DFT results

| Compound | Space group | Case | Theory | Remark | Result | expt. |
|---|---|---|---|---|---|---|
| Pt2Si | I4/mmm | Zn substituting for Pt, 6.25% Zn | r2SCAN | - | electronic density of states near the Fermi level (within about 0.4 eV) 0.301 states/eV per atom | - |
| rhombohedral Al₃InGe₄O₁₄ | R3̄m | - | TM | - | enthalpy of formation -2.01 eV/atom | - |
| monoclinic CsRbIn₂O₂ | Cm | - | r2SCAN | - | enthalpy of formation -1.24 eV/atom | - |
| PtNi3Si2 | P4mm | - | PBEsol | - | electronic density of states near the Fermi level (within about 0.4 eV) 0.247 states/eV per atom | - |
| tetragonal CoSn₂ | I4/mcm | As_Co, on 1 of 8 sublattice sites | HSE06 | - | electronic density of states near the Fermi level (within about 0.4 eV) 0.412 states/eV per atom | - |
| chalcopyrite AgInS2 | I-42d | Co substituting for In, 1 in 8 | PBEsol | doubtful: two programs disagree under PBEsol | total magnetic moment per cell 2 μ_B | - |
| tetragonal CaY₂Cu | P4/mmm | Li_Cu, on 1 of 8 sublattice sites | PBEsol | - | substitution energy E_sub 0.71 eV | - |
| PdNi | - | (001) thin film, approximately 9 Å thick, {311} in cubic notation | r2SCAN | - | net magnetization 0.59 μ_B/atom | - |
| rhombohedral Ti₆GaC | R3̄ | P_C, on 1 of 4 sublattice sites | PBEsol | - | electronic density of states near the Fermi level (within about 0.4 eV) 1.079 states/eV per atom | - |
| tetragonal NiCuTe | P4/nmm | (001) surface, film thickness 17.3 Å | r2SCAN | - | theoretical bandgap 0.00 eV | - |
| tetragonal Ni₄Al | I4/m | (001) surface, film thickness 5.3 Å | PBEsol | - | surface energy σ 2.56 J m-2 | - |
| rhombohedral Ag₂Cu₇ | R3̄ | Au_Cu (next to 6 Ag and 6 Cu), on 1 of 28 sublattice sites | r²SCAN+SOC | doubtful: it includes the strain energy of another functional's geometry | substitution energy E_sub -0.05 eV | - |
| tetragonal Cs₂Ca₂PSb | P4mm | - | PET-OMat-S (machine-learned potential) | - | elastic stiffness coefficient c44 6.34 GPa; polycrystalline Poisson's ratio ν (Hill average) 0.252; longitudinal sound velocity vl (polycrystalline) 2.952 km s⁻¹; isotropic aggregate VS 1.701 km s⁻¹; θD from elastic constants 164.7 K | - |
| Mg2Sc3Zr | P4/mmm | - | vdW-DF-C09 | - | theoretical bandgap 0.00 eV | - |
| rhombohedral Mg₂IrAl₃ | R3̄m | Ag_Ir, on 1 of 8 sublattice sites | r2SCAN | - | unit cell dimension a 5.266 Å; c lattice constant 12.57 Å; average distance from the dopant site to its 6 nearest neighbors 2.650 Å; relative change in mean atomic volume 1.024 % | - |
| tetragonal Mg₂ZnGa₉ | P4/mmm | Sn_Ga (site 3 of 4), on 1 of 18 sublattice sites | r²SCAN+D3(BJ)-ATM | - | electronic density of states near the Fermi level (within about 0.4 eV) 0.322 states/eV per atom | - |
| β-Co | - | - | AM05 | - | net magnetization 1.61 μ_B/atom | saturation moment per atom = 1.7 μB (fcc, approximate value) |
| tetragonal HfGe₂BiO₈ | I4̄m2 | (100) surface, film thickness 10.2 Å | LDA | doubtful: it includes the strain energy of another functional's geometry | surface energy σ 0.91 J m-2 | - |
| rhombohedral Rh₃Sn₄ | R3̄m | Cu_Rh (next to 2 Rh and 6 Sn), on 1 of 12 sublattice sites | PBEsol | - | electronic density of states near the Fermi level (within about 0.4 eV) 0.420 states/eV per atom | - |
| hexagonal UAu₂ | P6/mmm | (101̄0) surface, film thickness 8.3 Å | rVV10 | not the ground state | electronic density of states near the Fermi level (within about 0.2 eV) 1.674 states/eV per atom; spin polarisation near the Fermi level 60.75 %; largest on-site spin moment 2.568 μ_B | - |
| monoclinic YWN₃ | C2/m | (010) surface, film thickness 5.3 Å | MS-PBEl | - | IP 5.00 eV | - |
| hexagonal ZrNiAuAl | P6̄m2 | neutral V_Zr (8-fold site), 32-atom supercell | r2SCAN | - | average outward movement of the atoms coordinating the defect site 0.019 Å; maximum change in position of a host atom 0.076 Å | - |
| hexagonal SrHOBr | P6₃mc | (112̄0) surface, film thickness 4.1 Å | HISS | - | theoretical minimum vertical band gap 6.103 eV | - |
| Zr2MoGe6 | C222 | (001) surface, 13.7 Å film | PBEsol | - | E_vac − EF 3.62 eV | - |